Simulation summary

## CdGaSbTe (R3m)
r2SCAN+rVV10, harmonic results
r2SCAN+vdW rms vibrational amplitude of Te per Cartesian direction at 298 K: 0.1254 Å

## Sc$_{3}$SbTe$_{2}$ (Immm)
r2SCAN+rVV10, harmonic results
r2SCAN+vdW rms vibrational amplitude of Te per Cartesian direction at 298 K: 0.092 Å